formula & space group & case & theory & remark & result \\
\hline
reaction Ir(acac)(CO)2* + H* → Ir(CO)2* + Hacac* on Ir(211) & - & Hacac: acetylacetone (enol), acac: acetylacetonate & RPBE//rev-vdW-DF2 & - & activation barrier with respect to the separately adsorbed reactants 1.91 eV \\
unmodified ($\bar{1}$11) face of monoclinic-phase ZrO$_2$ & - & ligand transfer O* + Hhfac → O-H* + hfac*, which hands hfac to a top Zr atom (originally bonded to 6 O), 1.33 nm² cell & HSE06-D3(BJ)//r²SCAN+rVV10 & not checked against measurements & energy change from the separated reactants to the product -2.47 eV; reaction energy (from the separated reactants to the product, in the surface's lowest form found) -2.89 eV \\
H-occupied O vacancy in amorphous In-Si oxide with In:Si = 5:1 & - & charge -1, with H bonded to In at 1.89 Å, In at 1.98 Å, In at 2.37 Å, and 2.49 Å from the nearest O & r²SCAN & a learned potential made the glass; this method's wavenumbers just missed their lab check & top harmonic frequency among the H vibrations 1336 cm⁻¹; H Bader charge -0.46 e \\
amorphous In-Ga-Zn oxide (In:Ga:Zn = 3:2:1) & - & O atom (bonded to 2 In, 1 Ga and 1 Zn; 3.96 Å from the defect) at interstitial H (charge -1; as H on metal; nearest metals In at 1.9 Å, In at 1.9 Å, Zn at 2.7 Å, In at 3.2 Å and In at 3.3 Å) & r²SCAN & not checked against measurements; a learned potential made the glass; usually not the lowest form at this charge; without the cell's charged background, about 0.2 eV higher per unit of positive charge; with the core hole its sign may differ & initial-state chemical shift of the O 1s binding energy from its mean in the defect-free film -0.10 eV; initial-state ΔBE(O 1s) vs. the same atom without the defect -0.10 eV \\
perovskite SrTiO$_3$/SrZrO$_3$ (001) superlattice & - & 1 and 1 cation planes in turn, stress-free, space group Pc, pseudocubic axes a ≤ b & PBEsol on r²SCAN+rVV10 geometries & not checked against measurements & mean Z*$_{aa}$(Sr) 2.50 e; bb component of the Born effective charge tensor averaged over Sr sites 2.50 e; mean cc component of the Born effective charge tensor of Sr 2.59 e; mean Z*$_{aa}$(Ti) 6.06 e; bb component of the Born effective charge tensor averaged over Ti sites 6.06 e; mean cc component of the Born effective charge tensor of Ti 6.20 e \\
formation of Ir(SiH$_2$Cl)Cl$_2$(CO)$_2$ from IrCl(CO)$_2$ and SiH$_2$Cl$_2$ by gas-phase oxidative addition & - & - & ωB97X-D3(BJ) & - & activation entropy ΔS‡ at 298 K and 1 bar for the singlet pathway from isolated reactants -191.4 J/(mol K); vibrational zero-point component of Δ‡H on the singlet PES referenced to the separated reactants 3.1 kJ/mol \\
wurtzite gallium nitride & P6$_3$mc & Ti$_\text{i}$ defect, charge +2, spin 1, about C3v symmetry, nucleus: Ga with 4 N at 1.90 to 2.03 Å and 1 Ti at 2.65 Å, 2.65 Å from the atom with the most spin, mean of 3 alike & HSE06 & the sign means little, as η is near 1 & e²qQ/h for ⁶⁹Ga 28.0 MHz; asymmetry parameter of the electric-field-gradient (EFG) tensor 0.95 \\
free pair of neutral iron and cesium atoms & - & lowest electronic state found, classical scattering by the repulsive part of the potential, by centre-of-mass energy & scalar-relativistic r²SCAN & not checked against measurements & momentum transfer cross-section σ$_{mt}$ at a collision energy of 100 eV 4.36 Å²; momentum transfer cross-section σ$_{mt}$ at a collision energy of 300 eV 2.76 Å²; momentum transfer cross-section σ$_{mt}$ at a collision energy of 1000 eV 1.52 Å²; momentum transfer cross-section σ$_{mt}$ at a collision energy of 3000 eV 0.802 Å² \\
reaction Ta(N(CH3)2)* → Ta(CH3NCH2)* + H* on Si-terminated TaSi2(10-12) & - & - & harmonic transition-state theory on RPBE//rev-vdW-DF2 & the barrier may be too low, as DFT didn't follow the whole path & base-10 logarithm of the forward reaction rate constant in s⁻¹ at 200 °C 1.5; base-10 logarithm of the forward reaction rate constant in s⁻¹ at 300 °C 3.4; base-10 logarithm of the forward reaction rate constant in s⁻¹ at 400 °C 4.8; log10 of the backward rate constant in site⁻¹ s⁻¹ at 300 °C and unit coverages 6.4 \\
AlH$_2$[CH3C(NCH3)2] adsorbate on the (111) facet of Ni & - & Me-amd: N,N'-dimethylacetamidinate & RPBE//rev-vdW-DF2 & the same calculation in rev-vdW-DF2 missed its lab check; some starts fell apart, so it may be short-lived & binding energy to the surface (negative if bound) -0.70 eV; formation energy ΔE$_f$ with respect to solid aluminum and gaseous CH$_4$, NH$_3$ and H$_2$ 4.29 eV \\
the gas-phase dissociative electron attachment e⁻ + CoCl2Br → CoCl2⁻ + Br & - & - & B2GP-PLYP-D3(BJ)//ωB97X-D3(BJ) & not checked against measurements; spin-contaminated & thermochemical threshold at 0 K -1.54 eV \\
gaseous RuCl2 & - & name: ruthenium dichloride & binary-encounter-Bethe (BEB) theory on Hartree-Fock orbitals with an ωB97M-V threshold & not checked against measurements; Hartree-Fock's electronic state may differ from DFT's & total electron impact ionisation cross-section at 100 eV 10.5 Å²; total electron impact ionisation cross-section at 200 eV 8.32 Å²; total electron impact ionisation cross-section at 500 eV 4.90 Å²; total electron impact ionisation cross-section at 1000 eV 2.98 Å² \\
reduced-density amorphous InGaZnO$_4$ (ρ = 4.75 g cm⁻³) & - & Zn atom (bonded to 4 O; 3.88 Å from the defect) at an O vacancy holding two H (charge 0; as two H on metals; the missing O was bonded to 1 Ga and 2 Zn; nearest metals Ga at 1.8 Å, Zn at 2.0 Å, Zn at 2.8 Å, In at 2.9 Å and Ga at 3.7 Å) & HSE06 on r²SCAN geometries & such values missed their lab check; a learned potential made the glass & QCC C_Q for Zn-67 -19.4 MHz \\
amorphous Si3N4 with 4.3 NH2 and 4.3 NH per nm² & - & reaction N-H* + TiBr4 → N-TiBr3* + HBr, 1.16 nm² cell & ωB97M-V//r²SCAN+rVV10 & not checked against measurements; its edge-sharing tetrahedra may be unusually reactive; one patch of a glass that a learned potential made; the slab has a lower form & ΔE, separated reactants → separated products -0.53 eV \\
alpha-quartz silica & - & Sn$_\text{Si}$-V$_\text{O}$ pair, charge -1, spin 1/2, about C1 symmetry, nucleus: O with 2 Si at 1.61 to 1.62 Å, 3.35 Å from the atom with the most spin & DD-PBE0 on HSE06 geometries & - & isotropic ¹⁷O hyperfine constant A$_{iso}$ -15.6 MHz; anisotropic ¹⁷O hyperfine coupling constant b (A∥ = a + 2b) -1.45 MHz; ¹⁷O quadrupolar coupling constant C$_Q$ -5.69 MHz; net spin within the atom's Voronoi cell 0.028 electrons \\
($\bar{1}$13) twin interface in monoclinic HfO$_2$ & - & - & r²SCAN & may depend on the cell's size & distance from the centre of the largest interstitial void to the nearest atomic nucleus 2.27 Å \\